Computed values

- bare Ru(0001), H2O adsorbed on a full inhibitor layer of isopropanol (bound by iPrOH → C3H7O* + ½ H2; 3.8 per nm²), 1.57 nm² cell, gas at 10 Pa: transition-state theory on optB88-vdW//r2SCAN+rVV10 (remark: r2SCAN+rVV10 missed its lab check on layers' densities and losses; includes a rearrangement of the surface) log10 of the equilibrium fractional coverage by the intact molecule, ignoring reactions (250 °C) -7.6